First-principles data

Compound & Symmetry & Case & Method & Result \\
\hline
CaNiCN & - & (100) film, about 9 Å thick (on the ordered crystal's own axes), with Sr for the outermost Ca & DFT (PBEsol) & mean distance to the nearest neighbour 1.765 Å; height between the outermost atoms 7.370 Å; distance from a replaced site to the nearest atom of the rest of the film 2.531 Å \\
BeZnTe$_{2}$ & P3m1 & (11$\bar{2}$0)-oriented surface, 4.1 Å film & hybrid DFT (HSE06) & mean distance to the nearest neighbour 2.410 Å; distance between the film's outermost nuclei 2.704 Å; shortest distance between two atoms 2.354 Å \\
ordered CdS$_{0.5}$Te$_{0.5}$ & Pmc2$_{1}$ & (010)-oriented surface, 15.0 Å film & hybrid DFT (HSE06) & mean distance to the nearest neighbour 2.620 Å; distance between the film's outermost nuclei 13.16 Å; shortest distance between two atoms 2.562 Å \\
Hf$_{2}$ZrS$_{3}$Se$_{3}$ & P31m & two-dimensional (2D) nanosheet, 1 layer & HSE06+D3 & mean distance to the nearest neighbour 2.581 Å; height between the outermost atoms 2.993 Å; lattice constant a 6.398 Å \\